Crystal	Case	Functional	Remark	a-axis Born effective charge averaged over the O atoms [e]	Mean Born charge of oxygen in the b direction [e]	⟨Z*cc⟩ of O [e]
Zr_Mg + V_Mg co-doped rocksalt MgO (2 and 2 per 16 f.u.)	minimum-energy configuration among those sampled, fully optimized, C2/m symmetry, a ≤ b ≤ c in pseudocubic notation	PBEsol on r2SCAN+rVV10 geometries	not checked against measurements	-2.12	-2.09	-2.09